B<sub>3</sub>Sb<sub>2</sub>P (#36) / HSE06 (remark: doubtful: it includes the strain energy of another functional's geometry) / enthalpy of mixing ΔH<sub>mix</sub> from the P63mc end members BP and BSb 44.44 meV per atom